Compound; Case; Functional; Remark; Log10 of the rate constant of the reaction from the adsorbed state in s⁻¹ (250 °C)
amorphous SiO₂ surface with an OH density of 4.1 nm⁻²; "reaction O-[C5H15N2Si]* + HfCl4 → O-HfCl3* + [C5H15N2Si]Cl at a full inhibitor layer of tris(dimethylamino)(methyl)silane (bound by SiMe(NMe2)3 + H* → SiC5H15N2* + C2H7N; 1.4 per nm²), 1.45 nm² surface unit cell, gas-phase pressure of 10 Pa"; transition-state theory on ωB97M-V//r2SCAN+rVV10; "not checked against measurements; an unconfirmed saddle; one patch of a glass that a learned potential made; other bonds change too; the slab has a lower form; with estimated vibrations"; -0.4